First-principles data

formula	space group	case	functional	remark	result
(101) surface of α-cristobalite SiO2 with a single-silanol density of 4.9 nm⁻²	-	O atom (in C8H13HfO; bonded to C and Hf; accepting an H bond from O) of the adsorbed product of the step O-H* + Hf(MeCp)2Me(OMe) → O-Hf(MeCp)Me(OMe)* + MeCpH, coverage 0.61 × 10¹⁴ cm⁻²	HSE06 ΔSCF on r2SCAN+rVV10 geometries	its lab check passed, but had no case like this; the product may have lower forms	O 1s XPS peak position on a binding-energy scale zeroed at the adsorbate-free surface's vacuum level and calibrated with one measured line 537.18 eV; O 1s core-level shift with respect to the substrate line -0.78 eV
4H-SiC	P63mc	interstitial O next to interstitial O, 4H polytype, charge 0, on the C site with 4 Si at 1.88 to 1.90 Å, atom: O with 1 C at 1.40 Å and 1 Si at 1.74 Å, part of the defect	PBEsol ΔSCF on r2SCAN geometries	such values missed their lab check	O 1s binding energy minus that of oxygen substituting for carbon in charge state +2 -2.34 eV
surface-hydroxylated (0001) α-Al2O3 (areal density of bridging OH = 15.3 nm⁻²)	-	O atom (in a molecule with no bond to the surface; bonded to C; accepting 2 H bonds from O) of intact adsorbed HCOOH, coverage 0.73 × 10¹⁴ cm⁻²	PBEsol ΔSCF on r2SCAN+rVV10 geometries	not checked against measurements	O 1s BE shift (reference: O attached to C in HCOOH vapor) -1.98 eV
interstitial Li atom in sp²-bonded a-BN	-	net charge +1, mean of per-cell minimum-energy sites	r²SCAN	this method missed its lab check; the glass is a bond-switching model	nearest-neighbour distance from Li 2.00 Å
NH2* on O-precovered Mo(110), 10.7 O nm⁻²	-	cell cross-section 1.12 nm^2	optB88-vdW//rev-vdW-DF2	the same calculation in rev-vdW-DF2 missed its lab check on clean surfaces; the layer has a lower arrangement that the search missed	formation energy ΔEf with respect to gaseous NH3 and H2 -1.18 eV; adsorption energy difference from the bare surface (positive if weaker) 0.08 eV
pristine Ru(0001)	-	reaction AlCl3 → AlCl2* + Cl*, supercell area 1.01 nm², p_gas = 10 Pa	transition-state theory on rev-vdW-DF2//r2SCAN+rVV10	this method missed its lab check on sticking probabilities	Arrhenius activation energy at 250 °C, relative to the adsorbed state 0.02 eV; log10 k_fwd (k_fwd in s⁻¹, adsorbed reactant) at 250 °C 12.3; log kb (base 10, backward reaction, s⁻¹) at 250 °C 9.6; log10 of the site-normalised forward rate (s⁻¹) at 250 °C, reverse step neglected 4.3
a free-standing (-201) film of 6 cation layers cut from β (C2/m) Ga2O3	-	indexed on a 12.2 × 3.0 × 5.8 Å cell, 2×1 cell, with 6 H2O taken up on each face per 45 Å² cell	r2SCAN+rVV10	not checked against measurements; some molecules are loosely bound and turn easily; sensitive to the arrangement of H	unsigned vacuum potential jump ΔV_vac between opposite faces 0.01 eV; IE shift vs. bare film (from bulk Ev, avg. of both faces) -1.27 eV
diamond cubic Si	Fd-3m	Re on Si's site, charge +1, spin 1, about Td symmetry, nucleus: Si with 3 Si at 2.37 Å and 1 Re at 2.41 Å, 2.41 Å from the atom with the most spin, mean of 4 alike	PBEsol on HSE06 geometries	another electronic state than HSE06's; not a gapped ground state in this method	local spin population from Voronoi analysis 0.010 electrons
diamond(100) slab with F surface coverage of 2.0 atoms per square nanometre, built from the bare (2×1) surface with symmetric dimers	-	removal of one surface atom as CF2(g), 1.01 nm^2 surface supercell	RPBE//r2SCAN+rVV10	not checked against measurements; an upper bound; its electronic state is in doubt; r2SCAN+rVV10's magnetism here may be an artefact	energy required for removal at the least strongly held site found, any ligands being taken from the surface 7.35 eV
decomposition of adsorbed Si(CH3)2 to adsorbed SiCH3 and adsorbed CH3 on the Ir(111) surface	-	-	optB88-vdW//rev-vdW-DF2	the same calculation in rev-vdW-DF2 missed its lab check	forward barrier Ea,fwd, referenced to the adsorbed reactant 0.31 eV
Ru interstitial in hydrogenated amorphous silicon carbonitride (a-SiCN:H, 39 at.% H)	-	defect charge +1, EF at mid-gap, mean over cells (lowest-energy site in each)	r2SCAN+rVV10 on r2SCAN geometries	not checked against measurements; the glass is a bond-switching model; the glass settled further in some cells	E_sol vs. bulk Ru 3.21 eV; incorporation energy relative to an isolated Ru atom -3.46 eV
monoclinic HfO2	P21/c, #14	Ti_Hf-N_O complex, most stable configuration of each charge state	HSE	not checked against measurements	formation energy relative to the unstrained crystal at -1.5% hydrostatic volume strain, charge -1, Fermi energy at the valence band edge -49 meV; formation energy relative to the unstrained crystal at +1.5% hydrostatic volume strain, charge -1, Fermi energy at the valence band edge 66 meV; formation enthalpy change of the defect in charge state -1 with -2% equibiaxial strain in the (001) plane, Fermi energy at the valence-band edge -109 meV; formation enthalpy change of the defect in charge state -1 with +2% equibiaxial strain in the (001) plane, Fermi energy at the valence-band edge 122 meV; ΔE^f (q = -1, EF = Ev, σ ∥ [100], ε = -1%) 17 meV; ΔE^f (q = -1, EF = Ev, σ ∥ [100], ε = +1%) -13 meV
V_O in amorphous In-Zn-O (In:Zn = 2:1 at. ratio)	-	site mean, EF set to the CBM, μ = ½E(O2)	HSE06 (relaxed in HSE06)	a learned potential made the glass; not checked against measurements; some of its traps are shallow in r2SCAN, and may ionise in a larger cell	formation energy of the defect in the 0 charge state 3.08 eV
Σ13 (510)[001] symmetric tilt grain boundary in fluorite CoSi2	-	-	PBEsol + Landauer transport	the same calculation in r2SCAN missed its lab check on pure metals' clean boundaries; its magnetic state is unsure	AR 1.47 fΩ m²; average electron reflection coefficient 54.2 %; Landauer conductance per unit area 0.3692 ×10¹⁵ S/m²
β-Si3N4(0001) with 6.0 OH and 6.0 NH per nm²	-	reaction O-H* + Ru(tmm)(CO)3 → O-Ru(CO)3(tmm·H)* (Ru(tmm)(CO)3 = tricarbonyl(trimethylenemethane)ruthenium), 1.50 nm² cell, gas at 10 Pa	transition-state theory on ωB97M-V//r2SCAN+rVV10	r2SCAN+rVV10 missed its lab check on sticking probabilities; a lower path may exist; the product can fall back, so it assumes a further step that takes 1 s; the slab has a lower form	log10(r_net / s⁻¹) per site at 150 °C, competing reactions neglected -10.3; log10(r_net / s⁻¹) per site at 250 °C, competing reactions neglected -8.9; log10(r_net / s⁻¹) per site at 350 °C, competing reactions neglected -9.6; log10(r_net / s⁻¹) per site at 450 °C, competing reactions neglected -10.2
O/TiN(111) (1 ML in bulk-continuation N sites, 1/3 of the O present as OH)	-	O atom (bonded to C, and to Ti of the surface; accepting an H bond from O) of intact adsorbed hexafluoroacetylacetone (enol), coverage 1.08 × 10¹⁴ cm⁻²	r2SCAN+rVV10	an idealized termination; a bond of the surface opens	interatomic distance between bonded O and C atoms 1.39 Å; adsorbate–substrate bond distance d(O–Ti) 1.90 Å; length of the hydrogen bond accepted from oxygen, measured between H and the acceptor 1.89 Å; vertical position with respect to the top non-H surface atom prior to adsorption 2.4 Å
the reaction Hf(NH2)Br* → Hf(NH2)* + Br* on Hf/N-terminated HfN(100)	-	-	rev-vdW-DF2	the program warned about an electronic state	length of the breaking Hf-Br bond in the transition state 4.03 Å; ν_imag of the transition state (magnitude, slab frozen) 37 cm^-1; net Bader charge of the adsorbate at the transition state -0.56 e; ZPE difference between transition state and initial state -0.01 eV
c-In2O3	-	point defect Co_In, most stable configuration of each charge state	HSE	the supercell may bias an open shell's anisotropy; not checked against measurements	formation energy relative to the unstrained crystal at -1.5% hydrostatic volume strain, charge +1, Fermi energy at the valence band edge -197 meV; formation energy relative to the unstrained crystal at +1.5% hydrostatic volume strain, charge +1, Fermi energy at the valence band edge 185 meV; ΔEf at -2% biaxial strain in the (001) plane, lowest-energy defect orientation, q = +1, EF = E_VBM -237 meV; ΔEf at +2% biaxial strain in the (001) plane, lowest-energy defect orientation, q = +1, EF = E_VBM 278 meV; change in defect formation energy at -1% strain under uniaxial stress along [110] for charge state +1, most favorable orientation, Fermi level at the VBM -55 meV; change in defect formation energy at +1% strain under uniaxial stress along [110] for charge state +1, most favorable orientation, Fermi level at the VBM 29 meV
H2O adsorbed on GaN(0001), with OH on three in four of the top Ga atoms and H2O on the rest	-	molecular adsorption, coverage 0.95 nm⁻²	RPA@PBEsol//r2SCAN+rVV10	not checked against measurements; the slab has an unscreened polarization field; the surface is metastable, as it has a lower form; a bond of the surface opens	adsorption energy, negative when adsorption is favourable -0.54 eV
asymmetric (-4 7 -1)/(1 -6 13) grain boundary with a misorientation of 67° in C11b WSi2	-	-	LAK + Landauer transport	the same calculation in r2SCAN missed its lab check on pure metals' clean boundaries; sensitive to the cell, as the crystal has few channels	AR 54.1 fΩ m²; R̄ (incident from (-4 7 -1) grain) 87.5 %; R̄ (incident from (1 -6 13) grain) 89.0 %; Landauer conductance per unit area 0.01630 ×10¹⁵ S/m²
gaseous GaMe3(NHMe2)	-	name: (dimethylamine)trimethylgallium	PBE0-D3(BJ)//ωB97X-D3(BJ)	not checked against measurements	IP_vert 8.49 eV; adiabatic IE 7.55 eV
reaction Ni(Me-amd)* → Ni* + Me-amd* on Ni(111)	-	Me-amd: N,N'-dimethylacetamidinate	optB88-vdW//rev-vdW-DF2	the same calculation in rev-vdW-DF2 missed its lab check	forward barrier Ea,fwd, referenced to the adsorbed reactant 0.40 eV
a-InZnO (In:Zn = 1:3)	-	18 In atoms, sample 2, generated by quenching, no defect introduced	r²SCAN	such values missed their lab check, which had only other elements; a learned potential made the glass	mean absolute ¹¹⁵In quadrupolar coupling constant C_Q over all sites 191 MHz; mean absolute ¹¹⁵In C_Q of the 10 InO5 sites 213 MHz; mean absolute ¹¹⁵In C_Q of the 8 InO6 sites 163 MHz
splitting of surface-bound SiCl3N(C(CH3)(NCH3))(CH3) into surface-bound SiCl2N(C(CH3)(NCH3))(CH3) and one chlorine adatom on the CoSi(100) face terminated by both cobalt and silicon	-	-	rev-vdW-DF2	this method missed its lab check; a lower, chelated state may have been missed; DFT didn't follow the whole path	forward barrier Ea,fwd, referenced to the adsorbed reactant 0.20 eV